DFT results

crystal; symmetry; observed; functional; remark; result
Mg2VO3; P-3m1; -; r2SCAN+U; -; "maximum atomic magnetic moment μ_max 2.18 Bohr magnetons; magnetization 0.00 T; min(E_non-FM) − E_FM -272 meV per magnetic atom"
Cu(BrO3)2; P2_1, no. 4; -; r2SCAN+U; the magnetic order is undecided; "maximum atomic magnetic moment μ_max 0.73 Bohr magnetons; magnetization 0.09 T; min(E_non-FM) − E_FM 0.0 meV per magnetic atom"
Tm6MnSn2S14; P3, no. 143; -; DFT-r2SCAN; "4f moments left out; the magnetic order is undecided"; "maximum atomic magnetic moment μ_max 4.22 Bohr magnetons; magnetization 0.12 T; min(E_non-FM) − E_FM -3 meV per magnetic atom"
Sc6CoSb2; P-62m; -; DFT-r2SCAN; -; "maximum atomic magnetic moment μ_max 1.10 Bohr magnetons; magnetization 0.20 T; spin polarization ratio at the Fermi energy (absolute value) 39 %; min(E_non-FM) − E_FM 65 meV per magnetic atom"
Hf4CN; P-3m1; -; DFT-r2SCAN; the magnetic order is undecided; "maximum atomic magnetic moment μ_max 0.04 Bohr magnetons; magnetization 0.07 T; spin polarization ratio at the Fermi energy (absolute value) 1 %"
Ni4Ta2O9; P-3c1; -; DFT-r2SCAN; -; "maximum atomic magnetic moment μ_max 1.63 Bohr magnetons; magnetization 0.00 T; min(E_non-FM) − E_FM -13 meV per magnetic atom"
Sm3CuSi2; Pnma; -; DFT-r2SCAN; 4f moments left out; "maximum atomic magnetic moment μ_max 0.20 Bohr magnetons; magnetization 0.14 T; spin polarization ratio at the Fermi energy (absolute value) 28 %; min(E_non-FM) − E_FM 7 meV per magnetic atom"
In6ReO12; R-3, no. 148; -; DFT-r2SCAN; -; "maximum atomic magnetic moment μ_max 0.43 Bohr magnetons; magnetization 0.00 T; min(E_non-FM) − E_FM -1 meV per magnetic atom"
Cr4Ga2CN; P-3m1; -; DFT-r2SCAN; -; "maximum atomic magnetic moment μ_max 2.23 Bohr magnetons; magnetization 0.00 T; spin polarization ratio at the Fermi energy (absolute value) 0.00 %; min(E_non-FM) − E_FM -101 meV per magnetic atom"
Y3IrGa3; Cmcm, no. 63; -; DFT-r2SCAN; the magnetic order is undecided; "maximum atomic magnetic moment μ_max 0.06 Bohr magnetons; magnetization 0.03 T; spin polarization ratio at the Fermi energy (absolute value) 30 %; min(E_non-FM) − E_FM 2 meV per magnetic atom"
Y3WO7; C222_1, no. 20; -; DFT-r2SCAN; the magnetic order is undecided; "maximum atomic magnetic moment μ_max 0.42 Bohr magnetons; magnetization 0.08 T; min(E_non-FM) − E_FM 0.0 meV per magnetic atom"
CrTaO4; P2/c, no. 13; -; r2SCAN+U; -; "maximum atomic magnetic moment μ_max 2.44 Bohr magnetons; magnetization 0.00 T; min(E_non-FM) − E_FM -2 meV per magnetic atom"
Mn5PdS8; C2/m, no. 12; -; DFT-r2SCAN; the magnetic order is undecided; "maximum atomic magnetic moment μ_max 3.91 Bohr magnetons; magnetization 0.00 T; spin polarization ratio at the Fermi energy (absolute value) 0.00 %; min(E_non-FM) − E_FM -45 meV per magnetic atom"
Ca3Fe2Zr2SiO12; I41/acd; -; DFT-r2SCAN; -; "maximum atomic magnetic moment μ_max 3.67 Bohr magnetons; magnetization 0.00 T; min(E_non-FM) − E_FM -21 meV per magnetic atom"
MgNiIr; Imma, no. 74; -; DFT-r2SCAN; the magnetic order is undecided; "maximum atomic magnetic moment μ_max 0.05 Bohr magnetons; magnetization 0.02 T; spin polarization ratio at the Fermi energy (absolute value) 0.00 %; min(E_non-FM) − E_FM 0.0 meV per magnetic atom"
Fe3Ni2; P4/mmm, no. 123; "Fe0.6Ni0.4 (alloy, Fm-3m): ordered moment 2.44 μB (polycrystal, for Fe, 298 K, disordered, neutron scattering); Fe0.6Ni0.4 (alloy, L1_0, P4/mmm): saturation magnetisation 1.847 T (film, partially ordered, alternate monolayer deposition)"; DFT-r2SCAN; -; "maximum atomic magnetic moment μ_max 2.94 Bohr magnetons; magnetization 2.01 T; spin polarization ratio at the Fermi energy (absolute value) 59 %; min(E_non-FM) − E_FM 24 meV per magnetic atom"
Ni2IO6; C2, no. 5; -; r2SCAN+U; -; "maximum atomic magnetic moment μ_max 1.72 Bohr magnetons; magnetization 0.00 T"
Y6IrO12; R-3; -; DFT-r2SCAN; -; "maximum atomic magnetic moment μ_max 1.22 Bohr magnetons; magnetization 0.00 T; min(E_non-FM) − E_FM -2 meV per magnetic atom"
FeGa2Al6; P-62m, no. 189; -; r2SCAN+rVV10; -; "maximum atomic magnetic moment μ_max 0.92 Bohr magnetons; magnetization 0.00 T; spin polarization ratio at the Fermi energy (absolute value) 0.00 %; min(E_non-FM) − E_FM -18 meV per magnetic atom"
YTi2Al4; I4/mmm, no. 139; -; DFT-r2SCAN; -; "maximum atomic magnetic moment μ_max 0.67 Bohr magnetons; magnetization 0.00 T; spin polarization ratio at the Fermi energy (absolute value) 0.00 %; min(E_non-FM) − E_FM -12 meV per magnetic atom"
Fe4Ni15Ge; P4/mmm; -; DFT-r2SCAN; the magnetic order is undecided; "maximum atomic magnetic moment μ_max 3.21 Bohr magnetons; magnetization 1.19 T; spin polarization ratio at the Fermi energy (absolute value) 52 %; min(E_non-FM) − E_FM 3 meV per magnetic atom"
Y5Sc4Ga4; I4/m, no. 87; -; DFT-r2SCAN; the magnetic order is undecided; "maximum atomic magnetic moment μ_max 0.07 Bohr magnetons; magnetization 0.01 T; spin polarization ratio at the Fermi energy (absolute value) 38 %; min(E_non-FM) − E_FM 1 meV per magnetic atom"
FePt8; P-1, no. 2; -; DFT-r2SCAN; -; "maximum atomic magnetic moment μ_max 3.55 Bohr magnetons; magnetization 0.50 T; spin polarization ratio at the Fermi energy (absolute value) 0.00 %; min(E_non-FM) − E_FM 36 meV per magnetic atom"
Sr8V6O19; C2, no. 5; -; r2SCAN+U; -; "maximum atomic magnetic moment μ_max 1.39 Bohr magnetons; magnetization 0.00 T; min(E_non-FM) − E_FM -13 meV per magnetic atom"